DFT results

## TiSn4S5Se5 [Cm, monoclinic], 2D slab, 1 layer
DFT (LDA) results
cleavage energy: 0.2 J/m2

## MoReS4 [Pmmn], sheet, 1 layer
r²SCAN+D3(BJ) results
density of states within about 0.2 eV of the Fermi level: 0.535 states/eV per atom

## ZrPtNi4 [F-43m], neutral Ni vacancy, 24-atom cell
DFT-PBEsol results
density of states within about 0.4 eV of the Fermi level: 1.194 states/eV per atom
spin polarisation near the Fermi level: -9.90 %
net spin moment of the cell: 1.835 μB
largest spin moment on one atom: 0.174 μB

## SrAuAs [P63/mmc, hexagonal], Ge_As defect, 1 in 8
DFT-HSE06 results
remark: doubtful: it includes the strain energy of another functional's geometry
substitution energy: 0.8 eV

## Hf2MnRh (110) surface [P4/mmm, tetragonal], 8.9 Å film
optB88-vdW results
net magnetic moment: 0.3 μB/atom

## Nb5Mo4Ru (101) surface [P4/mmm, tetragonal], 12.5 Å film
r²SCAN+SOC results
density of states within about 0.2 eV of the Fermi level: 0.768 states/eV per atom

## BaZnSn2 [C2/c, monoclinic], Ag_Zn defect, 1 in 8
r²SCAN+D3(BJ) results
density of states within about 0.4 eV of the Fermi level: 0.286 states/eV per atom

## CaYPd6 [P4/mmm], Sr substituting for Ca, 1 in 4
mBEEF results
density of states within about 0.4 eV of the Fermi level: 0.708 states/eV per atom